Simulation summary

Within r²SCAN, Sn$_{2}$Na$_{3}$ClF$_{6}$ (R$\bar{3}$c) is found to have a formation energy per atom of -2.59 eV per atom. Within LDA, B1 SrS (remark: of the electrons alone, at long wavelengths) is found to have an index of refraction of 2.23 and a n$_{max}$ − n$_{min}$ of 0.000. As measured, it has a refractive index of 2.11 (at 590 nm).